Simulation summary

Compound	Space group	Functional	Distance to the next valence band of its spin [eV]
orthorhombic Pa2O2Cl5	Cmmm	r²SCAN+rVV10	2.79
monoclinic MnSO4·H2O	C2/c	r²SCAN+U	0.24
orthorhombic ScUS3	Cmcm	r2SCAN meta-GGA	0.11
Hg2Mn2SF6	Fd-3m	r²SCAN+U	0.26